Calculated properties

| Crystal | Space group | System | Method | Result |
|---|---|---|---|---|
| V2AlZn5 | C222 | - | HSE12s | density of states within about 0.2 eV of the Fermi level 0.271 states/eV per atom; spin polarisation near the Fermi level -85.01 %; largest spin moment on one atom 2.539 μB |
| ZrNbCN | R3m | - | TM | volume 11.6 Å³/atom |
| CdHgTe2 | Pmm2 | - | LDA | theoretical band gap 0.00 eV |
| Sn3S5Se | P31m | - | PET-OMAD-S+D3(BJ) (machine-learned potential) | elastic constant C44 16.11 GPa; Poisson's ratio (Hill average) 0.260 |
| Ti2Ag | I4/mmm | +2% uniaxial strain along [100], other dimensions held | r2SCAN | mean distance to the nearest neighbour 2.844 Å; shortest distance from Ti to its first shell of neighbours 2.805 Å; longest distance from Ti to its first shell of neighbours 3.001 Å |
| ZrHf2Te5Se | Cm | - | BEEF-vdW | volume 31.8 Å³/atom |
| Ga3BN3As | P3m1 | - | r2SCAN | volume 12.9 Å³/atom |
| In2V3TiC2 | P3m1 | - | PBEsol | phonon-limited resistivity at 300 K 36.6 μΩ cm |